cubic RuAl (ruthenium aluminide) [Pm-3m]; r²SCAN (remark: not checked against measurements); bulk ballistic conductance per area at 300 K (along [1-10]): 1.36 ×10¹⁵ S/m²
hexagonal VSi2 (vanadium disilicide) [P6_222]; r²SCAN (remark: not checked against measurements); bulk ballistic conductance per area at 300 K (along [2-1-10]): 0.408 ×10¹⁵ S/m²
cubic Rh (rhodium) [Fm-3m]; PBEsol on rescaled r²SCAN geometries (remark: not checked against measurements); bulk ballistic conductance per area at 300 K (along [110]): 2.33 ×10¹⁵ S/m²
cubic NiAl (nickel monoaluminide) [Pm-3m]; PBEsol on rescaled r²SCAN geometries (remark: not checked against measurements); bulk ballistic conductance per area at 300 K (along [011]): 1.03 ×10¹⁵ S/m²
TaN [P-6m2]; RPBE on rescaled r²SCAN geometries (remark: not checked against measurements); bulk ballistic conductance per area at 300 K (along [1-100]): 0.0413 ×10¹⁵ S/m²
MoSi2 [I4/mmm]; r²SCAN (remark: not checked against measurements); bulk ballistic conductance per area at 300 K (along [1-1-1]): 0.135 ×10¹⁵ S/m²
cubic TiN (titanium nitride) [Fm-3m]; PBEsol on rescaled r²SCAN geometries (remark: not checked against measurements); bulk ballistic conductance per area at 300 K (along [111]): 1.33 ×10¹⁵ S/m²
cubic RhAl (rhodium aluminide) [Pm-3m]; RPBE on rescaled r²SCAN geometries (remark: not checked against measurements); bulk ballistic conductance per area at 300 K (along [1-21]): 0.434 ×10¹⁵ S/m²
PtAl [P213]; PBEsol + non-self-consistent spin-orbit coupling on rescaled r²SCAN geometries (remark: not checked against measurements); bulk ballistic conductance per area at 300 K (along [10-1]): 0.199 ×10¹⁵ S/m²
hexagonal MoP (molybdenum phosphide) [P-6m2]; PBEsol on rescaled r²SCAN geometries (remark: not checked against measurements); bulk ballistic conductance per area at 300 K (along [1-210]): 0.628 ×10¹⁵ S/m²
tetragonal WSi2 (tungsten disilicide) [I4/mmm]; PBEsol + non-self-consistent spin-orbit coupling on rescaled r²SCAN geometries (remark: not checked against measurements); bulk ballistic conductance per area at 300 K (along [010]): 0.131 ×10¹⁵ S/m²
TaAs [I41md]; r²SCAN (remark: not checked against measurements); bulk ballistic conductance per area at 300 K (along [100]): 0.0408 ×10¹⁵ S/m²